DFT results

With r2SCAN+U, we obtain for Ni$_{16}$Mg$_7$PbO$_{32}$ (C2) a net magnetic moment μ of 0.32 μB/atom.
With r2SCAN meta-GGA, we obtain for PtThSi (I4$_1$md) a net magnetic moment μ of 0.00 μB/atom.
Calculations on VBa$_{15}$P$_{48}$ (P1) with r2SCAN+rVV10 (remark: the magnetic order is undecided) yield a net magnetic moment μ of 0.05 μB/atom.
With r2SCAN meta-GGA, we obtain for Pd$_5$MnGe (P4/mmm) a net magnetic moment μ of 0.00 μB/atom.
Calculations on TaSe$_5$ (Cmcm) with r2SCAN+D4 yield a net magnetic moment μ of 0.00 μB/atom.
Calculations on Ta$_5$Ge$_3$B (P6$_3$/mcm) with r2SCAN meta-GGA yield a net magnetic moment μ of 0.00 μB/atom.
Calculations on UGdTe$_6$ (Amm2) with r2SCAN+rVV10 (remark: the magnetic order is undecided) yield a net magnetic moment μ of 0.33 μB/atom.
Calculations on Pb$_3$Th$_5$ (P6$_3$/mcm) with r2SCAN meta-GGA yield a net magnetic moment μ of 0.00 μB/atom.
With r2SCAN+rVV10, we obtain for ScRbO$_2$ (R-3m) a net magnetic moment μ of 0.00 μB/atom.
Calculations on Mg$_2$Ge$_2$As$_3$P (C2) with r2SCAN meta-GGA yield a net magnetic moment μ of 0.00 μB/atom.
Calculations on ZnC$_2$S$_2$O$_6$F$_6$ (R-3) with r2SCAN+rVV10 yield a net magnetic moment μ of 0.00 μB/atom.
With r2SCAN meta-GGA, we obtain for Mn4N3 (P4/mmm) a net magnetic moment μ of 0.08 μB/atom.